At the r²SCAN level, a nanosheet of stannous oxide (uniaxial ε = +2.4% along the shortest lattice translation) shows an electron affinity of 2.31 eV.
At the PBEsol level, a nanosheet of CdZnBr4 (constrained to the CdZnCl4 lattice) shows an electron affinity of 3.33 eV.
According to HSE06@PBE, a nanosheet of Sn2GeMgO4 (remark: doubtful) has an electron affinity of 1.96 eV.
At the PBE level, a nanosheet of gallium(II) telluride shows an electron affinity of 3.87 eV.
According to PBEsol, a nanosheet of HfZr2S6 (+1.5% in-plane uniaxial strain perpendicular to the shortest lattice vector) has an electron affinity of 5.29 eV.
According to PBE, a nanosheet of Al4N3Cl3 (remark: doubtful) has an electron affinity of 3.52 eV.
At the PBEsol level, a nanosheet of CrGaS2Cl2 (constrained to the CrGaS2Br2 lattice) (remark: doubtful) shows an electron affinity of 5.74 eV.
At the HSE06@PBE level, a nanosheet of thallium gallium ditelluride (+1.5% in-plane uniaxial strain perpendicular to the shortest lattice vector) (remark: doubtful) shows an electron affinity of 3.84 eV.
According to r²SCAN, a sheet of In4TeSeS2 (remark: doubtful) has an electron affinity of 4.34 eV.
At the PBE level, a sheet of InTe (on the lattice of InSe) shows an electron affinity of 3.78 eV.
According to HSE06, a nanosheet of Sn2SSe3 (remark: doubtful) has an electron affinity of 5.01 eV.
At the PBEsol level, a sheet of NaNbCl6 shows an electron affinity of 5.32 eV.
According to r²SCAN, a nanosheet of indium(II) selenide (+2% in-plane biaxial strain) has an electron affinity of 3.70 eV.
At the PBE level, a nanosheet of InCr3O4Cl4 (-0.75% in-plane biaxial strain) (remark: doubtful) shows an electron affinity of 4.45 eV.
According to PBE0@PBE, a nanosheet of tungsten telluride has an electron affinity of 3.07 eV.
According to PBE, a nanosheet of WMoS4 (constrained to the WMoSe4 lattice) has an electron affinity of 4.77 eV.
According to HSE06, a nanosheet of lead(II) selenide (constrained to the SnSe lattice) has an electron affinity of 2.83 eV.
At the PBE level, a nanosheet of GaSbSTe2 (remark: doubtful) shows an electron affinity of 5.72 eV.
According to LAK, a nanosheet of GeSSe (+3% in-plane biaxial strain) (remark: doubtful) has an electron affinity of 5.98 eV.
According to PBEsol, a sheet of Sn2PtS4Se2 (+0.8% biaxial strain in its plane) has an electron affinity of 4.84 eV.
According to WC, a nanosheet of Sn2S3Se (remark: doubtful: the cells may differ in a second way, such as a distortion that only some of them made, so their differences needn't come from the stated change) has an electron affinity of 5.52 eV.
At the LDA level, a sheet of MgSnS2 (remark: doubtful) shows an electron affinity of 4.71 eV.
At the HSE06@PBE level, a nanosheet of molybdenum(IV) selenide shows an electron affinity of 3.43 eV.
At the r²SCAN level, a sheet of HfZrS4 (+6% biaxial strain in its plane) shows an electron affinity of 4.97 eV.